Calculations on Tl2VF4 (space group I4/mmm, tetragonal) ((001) plane strained biaxially by +2.4%) with PBEsol yield a magnetic moment of 0.41 μB per atom. With r2SCAN+rVV10, we obtain for MnS2 (space group R-3m, rhombohedral) a magnetic moment of 1.00 μB per atom. Calculations on hcp Co with HISS (remark: doubtful: it relaxed to a cell whose proportions differ from the given one's by over 8%) yield a magnetic moment of 2.05 μB per atom. In experiments on Co (P63/mmc), the saturation moment per atom is 1.7 μB (hcp). Calculations on Cr3Cu2 (space group I4/mmm) (at 4 GPa) with MS-PBEl (remark: doubtful) yield a magnetic moment of 0.65 μB per atom. Calculations on Mn3HgS2Te2 (space group R3m, rhombohedral) with r2SCAN+rVV10 (remark: not the ground state) yield a magnetic moment of 1.87 μB per atom. Calculations on Al4Ru3Fe (space group P4/mmm, tetragonal) with HSE06 yield a magnetic moment of 0.33 μB per atom. With HSE06, we obtain for InMoOCl4 (space group C2, monoclinic) a magnetic moment of 0.14 μB per atom. With r2SCAN, we obtain for Al3VZr2 (space group R-3m, rhombohedral) (under uniaxial strain of +2.4% in the [0001] direction, other dimensions fixed) a magnetic moment of 0.22 μB per atom.